{"compound": "cubic Sc3ZnO", "space_group": "Pm-3m", "method": "DFT (r2SCAN)", "net spin moment [μB per atom]": 0.00}
{"compound": "bcc Cs(110) grown on 4H SiC(11-20)", "method": "r²SCAN+rVV10", "remark": "this method failed a lab check: work of separation", "ideal work of separation [J/m2]": 0.823}
{"compound": "Sc3SnN", "space_group": "Pm-3m", "method": "DFT (r2SCAN)", "net spin moment [μB per atom]": 0.00}
{"compound": "interface of GaSb0.3125As0.6875 with Al0.1875Ga0.8125As0.9375Sb0.0625 (substrate: AlAs0.875Sb0.125(001))", "method": "HSE06 with spin–orbit coupling", "band offset CBM(second layer) − CBM(first layer) [eV]": 0.0263, "band offset VBM(first layer) − VBM(second layer) [eV]": 0.387, "calculated band gap of the first layer [eV]": 0.862, "calculated band gap of the second layer [eV]": 1.28}
{"compound": "cubic ScSe(100) grown on cubic ScS(100)", "method": "r²SCAN+rVV10", "ideal work of separation [J/m2]": 0.602, "shortest interatomic distance across the interface [Å]": 2.82, "junction contact potential [eV]": 0.186}
{"compound": "Pnma MoO3(100) on Pm-3m CsPbBr3(100)", "method": "r²SCAN+rVV10 with HSE06 band edges", "band offset VBM(film) − VBM(substrate) [eV]": -2.80, "band offset CBM(film) − CBM(substrate) [eV]": -0.616}
{"compound": "Y3P", "space_group": "P63/mmc", "method": "DFT (PBEsol)", "average volume per atom [Å³/atom]": 28.2}
{"compound": "tetragonal AlGaAs2(100) [zincblende (110)] grown on cation-ordered rock-salt Li3NbO4(110)", "method": "r²SCAN+rVV10 with HSE06 band edges", "band offset VBM(film) − VBM(substrate) [eV]": 3.38, "band offset CBM(film) − CBM(substrate) [eV]": -0.357}
{"compound": "trigonal Ta6C2N", "space_group": "P312", "method": "DFT (r2SCAN)", "net spin moment [μB per atom]": 0.00}
{"compound": "interface of β-Al0.25In0.25Ga1.5O3 with β-Al0.75In0.5Ga0.75O3 (substrate: β-Al0.75In0.5Ga0.75O3(010))", "method": "a dielectric-dependent hybrid with spin–orbit coupling", "band offset CBM(second layer) − CBM(first layer) [eV]": 0.0319, "calculated band gap of the first layer [eV]": 4.91, "calculated band gap of the second layer [eV]": 4.95}
{"compound": "interface of GaAs with AlP (substrate: AlP(001))", "method": "HSE06 with spin–orbit coupling", "band offset CBM(second layer) − CBM(first layer) [eV]": -0.550, "band offset VBM(first layer) − VBM(second layer) [eV]": 1.33, "calculated band gap of the first layer [eV]": 1.47, "calculated band gap of the second layer [eV]": 2.25}
{"compound": "rhombohedral KErTe2(10-11) grown on γ-Ca2GeO4(100)", "method": "r²SCAN+rVV10", "ideal work of separation [J/m2]": 0.618, "shortest interatomic distance across the interface [Å]": 2.59, "interface dipole potential [eV]": 0.190}